rev-vdW-DF2 run on ordered Mo0.5W0.5S0.5Se1.5 [P3m1] (remark: doubtful) finished: electron band mass = 0.57 m_e
DFT-LDA run on titanium(IV) chloride [P2/c] (remark: doubtful) finished: electron band mass = 4.01 m_e
rev-vdW-DF2 run on Mg1 Na1 O4 V1 [Cmcm] (remark: doubtful) finished: electron band mass = 5.28 m_e
DFT (r2SCAN) run on ordered Zn0.5Cd0.5Ge0.5Si0.5O3 [R3], +2% axial strain in the [0001] direction finished: electron band mass = 0.28 m_e
DFT (r2SCAN) run on CaCdPF [P4/nmm] finished: electron band mass = 0.26 m_e
GFN1-xTB (tight binding) run on ZrTi3O8 [C222], +0.5% uniaxial strain along [010] (remark: doubtful) finished: electron band mass = 1.26 m_e
DFT (PBEsol) run on ordered Sc0.25In0.25Al0.5N [Pm] finished: electron band mass = 0.29 m_e
DFT (PBEsol) run on Hf4CoIr3Sb4 [P-43m] finished: electron band mass = 1.79 m_e
DFT (PBEsol) run on Sc3InAlN5 [Cm], +2.4% biaxial strain in the (100) plane finished: electron band mass = 0.48 m_e
DFT (r2SCAN) run on ordered Ga0.5Al0.5BN2 [Cm], under biaxial strain of -1% in the (100) plane finished: electron band mass = 0.79 m_e
DFT (r2SCAN) run on Ca4AsBiO [I4mm] finished: electron band mass = 0.27 m_e
rev-vdW-DF2 run on WMoTe4 [P-6m2] finished: electron band mass = 0.47 m_e
DFT (PBEsol) run on ordered Sn0.25Ge0.25Si0.5O2 [Pmmm], +1% axial strain in the [010] direction finished: electron band mass = 0.29 m_e
PBEsol+D3 run on C1 O4 Si1 [I41md], +2.4% [110] uniaxial strain, lateral dimensions fixed finished: electron band mass = 0.49 m_e
DFT (PBEsol) run on O3-NaCoO2 [R-3m] finished: electron band mass = 1.06 m_e
DFT-LDA run on ordered PbHf0.5Zr0.5O3 [P4/mmm] (remark: doubtful) finished: electron band mass = 0.27 m_e
DFT (r2SCAN) run on ordered Li3OCl0.5Br0.5 [P4/mmm], under biaxial strain of -1% in the (001) plane finished: electron band mass = 0.44 m_e
DFT (r2SCAN) run on ordered Sn0.2Ge0.8Te [Cm], under biaxial strain of +1.2% in the (001) plane (remark: doubtful) finished: electron band mass = 0.20 m_e
DFT (PBE) run on WMoS4 [Cm], -1.2% biaxial strain in the (100) plane (remark: doubtful) finished: electron band mass = 0.58 m_e
DFT (PBEsol) run on Hf2 O8 Sn1 Zr1 [P1], +2.4% axial strain in the [001] direction finished: electron band mass = 1.37 m_e
DFT (PBE) run on CdAgPO4 [Cmcm], -1% biaxial strain in the (001) plane finished: electron band mass = 0.33 m_e
DFT (PBEsol) run on Mg3Cd3S5Se [P3m1], on the lattice of Mg3Zn3S5Se finished: electron band mass = 0.20 m_e
r2SCAN+rVV10 run on N11 Na3 V6 [P4bm] finished: electron band mass = 1.59 m_e
LAK run on Cd3Mg4S4Se3 [R3m], +2.4% biaxial strain in the (11-20) plane (remark: doubtful: the differences between the cells may be largely numerical noise or rounding) finished: electron band mass = 0.24 m_e